Computed values

Formula & Symmetry & System & Theory & Exfoliation energy in HSE06 without a dispersion term [meV/Å²] \\
\hline
ZrTe5 & Cmcm & scheme: MBD-FI, parts: layers & the tool for HSE06 with many-body dispersion & -0.60 \\